DFT results

Within HSE06 on r2SCAN geometries, an In atom (neighbours O at 2.09, 2.09, 2.28, 2.31 and 2.40 Å; H at 1.89 Å; nearest metal Ga at 2.99 Å; 1.89 Å from the defect) at interstitial H (charge -1; as H on metal; nearest metals In at 1.9 Å, In at 2.0 Å, In at 2.3 Å, Ga at 3.2 Å and In at 3.3 Å) in indium gallium oxide (amorphous, 2 In per 1 Ga) (remark: such values missed their lab check, which had only other elements; a learned potential made the glass; usually not the lowest form at this charge) is found to have a QCC C_Q for In-115 of 199 MHz and a quadrupole asymmetry parameter η of 0.08.
An In atom (bonded to 6 O; 2.64 Å from the defect) at interstitial H (charge +1; as a hydroxyl; nearest metals Zn at 2.4 Å, In at 2.5 Å, In at 2.6 Å, In at 2.7 Å and Zn at 2.8 Å) in indium zinc oxide (amorphous, 2 In per 1 Zn) was studied in HSE06 on r2SCAN geometries (remark: such values missed their lab check, which had only other elements; a learned potential made the glass), where its QCC C_Q for In-115 equals -302 MHz.